First-principles data

PdAl2 [No. 225], (110) surface, 6.2 Å thick film
functional: PET-OMat-S (machine-learned potential)
surface energy γ: 1.14 J/m²

Cd4ZnSe2Te3 [No. 44], (010) surface, 8.8 Å thick film
functional: BEEF-vdW
remark: doubtful: it includes the strain energy of another functional's geometry
surface energy γ: 0.27 J/m²

TiRu2Ni3Al4 [P4mm], (110) surface, 6.3 Å film
functional: r2SCAN meta-GGA
surface energy γ: 2.02 J/m²

PaO2 [Fm-3m], (311) surface, 8.1 Å film
functional: GGA-PBEsol
surface energy γ: 1.95 J/m²